Simulation summary

According to r2SCAN+rVV10, SiH₂Cl₂ on an initially clean (110) surface of IrO₂ (molecular adsorbate, areal density 0.83 nm⁻²) (remark: the thin slab distorts; at best metastable, as a reacted form is lower in r2SCAN+rVV10) has a shortest bond from adsorbate Cl to surface Ir of 2.43 Å, a largest change in Si-Cl bond length on adsorption of 0.053 Å and a largest change in Si-H bond length on adsorption of -0.016 Å.